Simulation summary

[DFT-r2SCAN] FeBaO6I (P312) (remark: not the ground state): formation energy per atom = -1.50 eV atom⁻¹